Calculations on VGe₃ (space group Pm3̄n, no. 223) (-0.75% uniaxial strain along [111]) with PBEsol yield an a of 5.015 Å, a crystal density of 7.078 g/cm³, a mean nearest-neighbour (NN) spacing of 2.579 Å, a minimum first-shell distance around Ge of 2.508 Å, a longest Ge bond length in the first coordination shell of 3.078 Å and an average transverse strain of 0.390 %.
Calculations on Zr₂TiLi (space group Pmm2, no. 25) (at 6 GPa) with PBEsol yield an a of 2.836 Å, a length of lattice vector b of 4.753 Å, a cell length c of 5.429 Å, a crystal density of 5.383 g/cm³, a mean nearest-neighbour (NN) spacing of 2.836 Å and a ⟨dNN⟩ (Ti site, 12-fold coordination) of 2.955 Å.
Calculations on In2HfZrSi2 (space group P-3m1) with PBE yield an a of 4.817 Å, a cell length c of 5.820 Å, a crystal density of 7.889 g/cm³ and a mean nearest-neighbour (NN) spacing of 2.824 Å.
With r2SCAN, we obtain for Co₃Ru₃MoTi (space group P4mm, no. 99) (at 6 GPa) an a of 3.675 Å, a cell length c of 7.359 Å, a crystal density of 10.43 g/cm³, a mean nearest-neighbour (NN) spacing of 2.537 Å, a minimum first-shell distance around Co of 2.491 Å and a longest Co bond length in the first coordination shell of 2.601 Å.